Simulation summary

[PBE] Ru2CoNi3Al6(010) slab (Cmmm, orthorhombic), 18.7-Å-thick slab: surface energy σ = 1.79 J m⁻²